{"formula": "C4H10Cl4O2W", "sg": "Cc", "xc": "r2SCAN+rVV10", "average QTAIM atomic volume of W [Å³]": 12.7, "average QTAIM atomic volume of H [Å³]": 6.2, "average QTAIM atomic volume of C [Å³]": 8.4, "average QTAIM atomic volume of O [Å³]": 10.7, "average QTAIM atomic volume of Cl [Å³]": 31.8}
{"formula": "PuTc4As2", "sg": "Cmmm", "xc": "r²SCAN", "Pu 6d PDOS per atom integrated over occupied states": 2.4, "Pu 5f PDOS per atom integrated over occupied states": 5.4, "occupied Pu 5f band center relative to the Fermi level [eV]": -1.03, "Tc 4d PDOS per atom integrated over occupied states": 6.1, "occupied Tc 4d band center relative to the Fermi level [eV]": -2.62, "As 4s PDOS per atom integrated over occupied states": 1.4}